First-principles data

trigonal thallium indium telluride (Tl5In3Te4) (P3m1) by PET-OMAD-S (machine-learned potential) -> V/N 32 Å3/atom
monoclinic indium gallium aluminum nitride (In3GaAl3N7) (Cm) by PBEsol -> V/N 13 Å3/atom
orthorhombic Hg2MgSeTe3Zn (Pmm2) by MACE-MPA-0 (machine-learned potential) -> V/N 33 Å3/atom
Ti3CrN4 (Cmmm) by MACE-MPA-0 (machine-learned potential) -> V/N 9 Å3/atom